{"formula": "gaseous HfCp(OH)2", "case": "name: (cyclopentadienyl)dihydroxohafnium", "xc": "G0W0@ωB97X-D3(BJ)//ωB97X-D3(BJ)", "remark": "not checked against measurements", "IE of occupied level 1, numbered from the top with degenerate levels merged [eV]": 5.8, "IE of occupied level 2, numbered from the top with degenerate levels merged [eV]": 9.0, "IE of occupied level 3, numbered from the top with degenerate levels merged [eV]": 9.1, "IE of occupied level 4, numbered from the top with degenerate levels merged [eV]": 11.3, "IE of occupied level 5, numbered from the top with degenerate levels merged [eV]": 11.6, "IE of occupied level 6, numbered from the top with degenerate levels merged [eV]": 11.9}